Calculated properties

crystal	space group	functional	net spin moment [μ_B/atom]
Ca2TiSiO6	Fm-3m	r2SCAN+U	0.00
In1 Na1 Sn1 Zn2	P4/nmm, no. 129	r²SCAN	0.00
Na1 P1 S2	Cm, no. 8	HSE06	0.00
Ag1 Al1 C6 Cs2	Imm2, no. 44	r²SCAN	0.00
B1 O6 P1 Si1	P1, no. 1	r²SCAN	0.00
Cs2 K1 S4 Ta1	P213, no. 198	HSE06	0.00
Ba2 Gd1 K1 Se4	I4/mmm, no. 139	r2SCAN+rVV10	0.00
B9 La1	P-3m1, no. 164	r²SCAN	0.00
Rb2ReI6	I4/m	r2SCAN+rVV10	0.00
Li12 N2 O5	Pmmm, no. 47	r²SCAN	0.00
Cl9 K2 Nb3	C2/m, no. 12	r2SCAN+rVV10	0.00
Cd1 Li2 Se4 Sn1	Pmn21, no. 31	HSEsol	0.00
Ba3Cu2Sc2O5Se2	I4/mmm	r2SCAN+rVV10	0.00
Si	P6122, no. 178	r²SCAN	0.00
Br1 F4 K1	I4/mcm, no. 140	r2SCAN+rVV10	0.00
Cs5 Pt4 Tl1	I4mm, no. 107	r²SCAN	0.00
Gd1 Pt2 Zn1	Fm-3m, no. 225	GGA-PBE	0.00
TiCoAs2	P-3m1	r²SCAN	0.32
TiV2Mo3B4	Amm2	r²SCAN	0.00
As2 Li2 Sr1	I4/mmm, no. 139	r2SCAN+rVV10	0.00
Cl6 Re1 V1	R-3, no. 148	r2SCAN+U	0.00
NaNi2SbO6	C2/m	r2SCAN+U	0.00
Cd1 F4 Fe1	P2/c, no. 13	r2SCAN+U	0.00
EuZnSn	P63mc	r2SCAN+rVV10	2.34